Calculated properties

Compound, Space group, System, Method, Remark, Result
barium strontium zinc phosphide (BaSrZnP2), Cmc21, "(100) facet, 6.4 Å film", sX-LDA, -, calculated band gap 1.19 eV
rock-salt lead(II) sulfide, -, "neutral Pb interstitial (Pb_i), 32-atom cell", WC, -, net spin magnetisation per cell 0.008 Bohr magnetons; max. atomic spin moment m_s 0.001 Bohr magnetons
intermetallic CoGa2, Cmcm, -, DFT (PBEsol), -, Θ_D (elastic) 399.4 K
titanium platinum gallium antimonide (Ti2Pt2GaSb), I-42d, "(110) facet, 10.7 Å film", TASK, -, EA 3.77 eV
A15 niobium-germanium, Pm-3n, "Mg substituting for Nb (Mg_Nb), 4.17% Mg", HSE06 hybrid DFT, -, density of states N(E) averaged over approximately E_F ± 0.4 eV 0.681 states/eV per atom
MnPd9Ga2, P4/mmm, "neutral Mn-on-Pd antisite (site 2 of 4), 48-atom cell", r2SCAN meta-GGA, not the ground state, density of states N(E) averaged over approximately E_F ± 0.4 eV 0.657 states/eV per atom; spin polarisation in the vicinity of the Fermi level 1.31 %; net spin magnetisation per cell 23.16 Bohr magnetons; max. atomic spin moment m_s 4.199 Bohr magnetons
MgPb4S4Se, Imm2, -, DFT-LDA, -, electron band mass 0.19 mₑ
intermetallic HfNbSn, I4/mmm, -, BEEF-vdW, -, density of states N(E) averaged over approximately E_F ± 0.2 eV 0.520 states/eV per atom